[DFT (r2SCAN)] Co2Mn3Te6 [R-3] (remark: doubtful: the reference from which the result counts may be unsound): E_mix (ref. Co5Te6 and Mn5Te6, both R-3) = -18.08 meV per atom